DFT results

## SnFe$_2$PbO$_6$ in P4/mmm, #123
DFT-PBE results
energy of formation: -1.08 eV per atom

## Pb2InN in Cmcm
DFT (r2SCAN) results
remark: doubtful: it includes the strain energy of another functional's geometry
energy of formation: 0.36 eV per atom

## CdHgSe2 in R3m
DFT (LDA) results
energy of formation: -0.36 eV per atom

## AlInPSb in R3m, #160
DFT (LDA) results
energy of formation: -0.24 eV per atom